Simulation summary

r2SCAN+rVV10 run on Ag7Sn in #187 finished: volumetric mass density = 10.29 g/cm³, energy relative to competing phases = 1 meV per atom, atomisation energy per atom = 3.21 eV atom⁻¹, DOS(E_F) = 0.25 per eV per atom
Boltzmann equation in r2SCAN run on BaSr2O3 in #164 finished: fraction of the phonon thermal conductivity carried by interband tunneling at room temperature (r2SCAN BTE) = 6.23 %, ratio of maximum to minimum directional lattice thermal conductivity at room temperature from the Boltzmann transport equation with the r2SCAN functional = 1.02, lattice contribution to the thermal conductivity along the least conducting axis at room temperature, calculated by solving the BTE with the r²SCAN functional = 4.15 W/(m·K), mean ratio of phonon line width to phonon frequency at room temperature (DFT-BTE, r2SCAN) = 3.80 %, r²SCAN-calculated mean κ_ph at room temperature = 4.21 W/(m·K)
DFT (r2SCAN) run on Sc2GeAs (1 0 1) surface in #63 finished: electron work function = 4.0 eV
strained cells' stresses (r2SCAN) run on Cu2ZnSnS4 in Pmn21, temperature: 600, bands: hse06, carriers: holes, doping: 19 finished: longitudinal elastic constant c_l (input to AMSET) = 119 GPa
r2SCAN+rVV10 run on Y3As2S in #71 finished: modulus of rigidity = 61 GPa, modulus of elasticity = 149 GPa
r2SCAN+rVV10 run on Cu2HgSiTe3S in #8 finished: min. mode Gruneisen parameter at Γ (wavenumbers over 50 cm⁻¹) = -0.02, −∂ln ω/∂ln V of the highest-frequency phonon at Γ = 0.95, dω/dP of the highest Raman-active mode = 7.24 cm⁻¹ per GPa, frequency shift per unit pressure of the highest Gamma-point phonon = 7.24 cm⁻¹ per GPa, ω_max(Γ) without LO-TO splitting = 452 cm^-1, hydrostatic bulk modulus = 59 GPa
r2SCAN+rVV10 run on Ca3HgO4 in #59 finished: modulus of rigidity = 26 GPa, modulus of elasticity = 71 GPa
DFT (r2SCAN) run on scheelite SrWO4 in I41/a finished: volumetric mass density = 6.33 g/cm³, energy relative to competing phases = -122 meV per atom, atomisation energy per atom = 6.41 eV atom⁻¹ [observed: density 6.35 g/cm³ (scheelite, calculated from X-ray cell)]
r2SCAN, Reuss's bound at 300 K run on Ta2Co6B in Fm-3m finished: r2SCAN-calculated K_Reuss at room temperature = 222.7 GPa
r2SCAN+rVV10 with independent particles and HSE06's gap, at long wavelengths run on CsAlS2 in C2/c finished: IPA birefringence Δn(0) in the static limit = 0.059, long-wavelength refractive index (IPA) = 1.91
r2SCAN+U run on La4MgMo2O12 in #12 finished: ΔE_f = -3.1 eV atom⁻¹
DFT (r2SCAN) run on CsSb2S4 (0 1 1) surface in #2 finished: γ_surf = 0.2 J/m²